First-principles data

## Ca₃PtZn₃ [P1̄]
r²SCAN results
DOS within ~0.4 eV of E_F: 0.563 states/eV per atom

## Mg₂CdZn₂Te₅ [I4̄m2]
PET-OMAD-S (machine-learned potential) results
elastic stiffness c44: 20.37 GPa
ν_H: 0.328
polycrystalline P-wave velocity: 3.513 km/s
v_t (polycrystal): 1.778 km/s
Debye characteristic temperature from elastic data: 188.3 K

## RbHgF₂Br(110) [P2₁/m], 15.6 Å thick film
LDA results
remark: doubtful: it includes the strain energy of another functional's geometry
E_surf: 0.25 J m⁻²

## PbSnPo₂(112̄0) [R3̄m], 9.2 Å thick film
MS2 results
calculated electronic band gap: 0.35 eV